ZrTiO4 (Pmc2_1) by GGA-PBE → formation energy -3.17 eV/atom; vs experiment: ZrTiO4 (Pbcn): formation enthalpy = -2024.1 kJ/mol (298 K)